According to HSE03, Mg2Cd2S3Se (space group Cmmm) has a theoretical band gap of 0.75 eV.